DFT results

At the MACE-MPA-0 (machine-learned potential) level, LaLuCu₂O₂Se₂ (P4mm, no. 99) ((100) in-plane biaxial strain of -2%) shows an energy relative to the unstrained cell of 5.249 meV/atom and a mean in-plane stress, positive in tension of -2.375 GPa.